DFT results

RPBE//rev-vdW-DF2 run on Langmuir–Hinshelwood step cyclo[C(CHC)CH(O)CHCCHCH](a) + O(a) → cyclo[C(CHC)CH(O)CHCCCH](a) + OH(a) over Ru(10-11) (remark: not checked against measurements) finished: reaction energy E_rxn, non-interacting separate adsorbates = 0.64 eV
RPBE//rev-vdW-DF2 run on Mo(111): cyclo[C(CH2CH3)CHCH(O)CHCHCH]* → cyclo[C(CHCH3)CHCH(O)CHCHCH]* + H* (remark: not checked against measurements) finished: reaction energy E_rxn, non-interacting separate adsorbates = -0.24 eV
rev-vdW-DF2//r2SCAN+rVV10 run on OH-terminated amorphous SiO2 (4.1 OH/nm²), reaction O-H* + O-Zr(NEtMe)3* → (O)2Zr(NEtMe)2* + HNEtMe (later ligand exchange; following O-H* + Zr(NEtMe)4 → O-Zr(NEtMe)3* + HNEtMe; the grafted Zr is bonded to one O of the surface), surface supercell of 1.45 nm² (remark: not checked against measurements; may be largely strain; one patch of a glass that a learned potential made) finished: reaction energy including product desorption = -0.07 eV, energy change of reaction up to the adsorbed products = -0.67 eV, energy cost of desorbing the gaseous product from the surface = 0.60 eV
r2SCAN+rVV10 run on bare Cu(111) surface, reaction AlCl3 → AlCl2* + Cl*, supercell area of 0.88 nm² (remark: not checked against measurements) finished: reaction energy with the products still adsorbed, referenced to the separated reactants = -1.57 eV